DFT results

With r2SCAN+SOC, we obtain for Si₂CGe (Cm) a density of states within about 0.4 eV of the Fermi energy of 0.147 states/eV per atom.
Calculations on Dy₂Pd₂Cd (P4/mbm) with LDA yield a calculated band gap of 0.00 eV.
Calculations on a F substitutional on N (FN) (site 2 of 2) in Sc₅MoN₆ (C2/m) (site fraction 1/18) with r2SCAN yield a density of states within about 0.4 eV of the Fermi energy of 0.325 states/eV per atom.
Calculations on the (010) NaSO₂Br surface (P2₁/m) (5.5 Å thick film) with HSE06 yield a calculated minimum direct band gap of 2.753 eV.
With TPSS, we obtain for a neutral Sn vacancy (7-fold site) in Co3Sn7 (Im-3m) (40-atom cell, Co-rich) (remark: doubtful: it includes the strain energy of another functional's geometry) a defect formation energy of -0.12 eV.
With rev-vdW-DF2, we obtain for a neutral Te vacancy (VTe) in WSeTe (Pmmn) (24-atom host supercell, chemical potentials taken from the elemental phases) a defect formation energy of 2.78 eV.
With HSE06, we obtain for CsNa₂CuS₂ (I4/mmm) a calculated band gap of 3.21 eV.
Calculations on a Pb substitutional on Ba (PbBa) (6-fold site) in Ba₃MoO₆ (C2/m) (site fraction 1/12) with r2SCAN yield a ΔE_sub of 3.56 eV.
Calculations on a neutral native Sn interstitial (Snᵢ) in NiSn₂ (Fm3̄m) (calculated in a cell of 24 atoms) with r2SCAN+SOC (remark: doubtful) yield a density of states within about 0.4 eV of the Fermi energy of 0.460 states/eV per atom.
With PBEsol, we obtain for the (112̄0) Cs₂NaMnH₆ surface (P3̄m1) (6.2 Å thick film) a VBM depth below vacuum of 1.70 eV.
Calculations on CaNi₄Sn₆ (I4̄2m) with GAM (remark: doubtful: it includes the strain energy of another functional's geometry) yield an E_f of -0.18 eV per atom.
With HSE06, we obtain for the (112̄0) Hf₃NbAl₂C₂ surface (P3m1) (6.4 Å thick film) a vacuum work function of 3.20 eV.
Calculations on LaIrIn₂ (Cmcm) with BEEF-vdW yield a density of states within about 0.2 eV of the Fermi energy of 0.529 states/eV per atom.
Calculations on Ba₂LaRuS₃O₃ (Fmm2) with SOGGA (remark: doubtful: it includes the strain energy of another functional's geometry) yield an E_f of -1.80 eV per atom.
With LDA, we obtain for the (100) Cu₂SiS₃ surface (Cmc2₁) (10.8 Å thick film) an electron affinity χ of 3.76 eV.
Calculations on a S substitutional on Cl (SCl) in a sheet of Li₂HfCl₆ (site fraction 1/24) with PBEsol yield a ΔE_sub of 3.13 eV.
Calculations on a (112̄0)-cut slab of V₂AlC (with a thickness of about 7 Å, orientation given in the ordered crystal's own axes) with LDA yield a vacuum work function of 3.95 eV.
Calculations on the (100) WPt₅ surface (Cmmm) (5.8 Å thick film) with r2SCAN+SOC (remark: doubtful: it includes the strain energy of another functional's geometry) yield a surface energy γ of 2.36 J m⁻².
Calculations on Rh₃Cu (R3̄m) with PBEsol (remark: without LO-TO splitting) yield a highest-frequency Γ mode without LO–TO splitting of 264 cm⁻¹.
Calculations on Ba₃Sr₃La₂In₈ (I4/mmm) with WC yield a density of states within about 0.4 eV of the Fermi energy of 0.683 states/eV per atom.
With PBEsol, we obtain for a neutral Ga vacancy (VGa) (site 3 of 6) in InGa₆AsSb₆ (P1) (calculated in a cell of 42 atoms) (remark: doubtful: the moment doesn't fit the electron count, so bands are partly filled on this k-mesh) a total spin moment m_s of the cell of 0.710 μ_B and a largest local magnetic moment (spin contribution) of 0.078 μ_B.
Calculations on a sheet of Sn3S4Se2 (R3) (3 layers) with HSE06+D3 (remark: doubtful) yield a VBM depth below vacuum of 6.56 eV.
With SevenNet-l3i5 (machine-learned potential), we obtain for a Zn substitutional on Cu (ZnCu) (next to 8 Cu and 4 Pt) in Pt₂AuCu₅ (I4/mmm) (site fraction 1/20) a ΔE_sub of -0.68 eV.
With vdW-DF2, we obtain for the (112̄0) PtCuAl surface (P3̄m1) (4.2 Å thick film) a vacuum work function of 4.95 eV.
With PBEsol, we obtain for a (001) film of BaSnCuSe3 (about 9 Å thick (on the ordered crystal's own axes), with S for the outermost Se) a vacuum work function of 4.65 eV.
Calculations on Ca₄In₃ (R3̄) with optPBE-vdW (remark: doubtful: it includes the strain energy of another functional's geometry) yield an E_f of -0.45 eV per atom.
With SevenNet-0 (machine-learned potential), we obtain for Ba2ZnAsSb (P21/m) an E_f of -0.93 eV per atom.
With r2SCAN+SOC, we obtain for the (112̄0) ZrNbRuC surface (P6̄m2) (6.2 Å thick film) (remark: doubtful: it includes the strain energy of another functional's geometry) a surface energy γ of 2.22 J m⁻².
Calculations on a Lu substitutional on Ba (LuBa) in Ba₂LaRuO₆ (P1̄) (site fraction 1/6) with GAM (remark: not the ground state; doubtful: it includes the strain energy of another functional's geometry) yield a ΔE_sub of -0.09 eV.
Calculations on a neutral Zn vacancy (VZn) in SrPt₄ZnSb (P1̄) (calculated in a cell of 42 atoms) with HSE06 yield a density of states within about 0.4 eV of the Fermi energy of 0.237 states/eV per atom.
With HSE06, we obtain for a neutral Ag vacancy (VAg) (16-fold site) in SrAg₅ (F4̄3m) (calculated in a cell of 24 atoms) a density of states within about 0.4 eV of the Fermi energy of 0.307 states/eV per atom.
With r2SCAN+D3(BJ), we obtain for neutral Zr on the Hf site (ZrHf) (site 1 of 3) in Hf₃ZrS₆Se₂ (Pm) (calculated in a cell of 24 atoms) a calculated largest spacing between adjacent energy levels near the Fermi level of 1.032 eV and a calculated energy of the lowest unoccupied state relative to the highest occupied state of 1.032 eV.